r2SCAN with semicore states gives an O atom (bonded to 2 In, 1 Ga and 1 Zn at 1.88 to 2.35 Å) in low-density a-InGaZnO4 (ρ = 5.53 g/cm³) (defect-free, melt-quenched sample 7) (remark: such values missed their lab check; a learned potential made the glass) a quadrupole coupling C_Q of ¹⁷O of -2.60 MHz.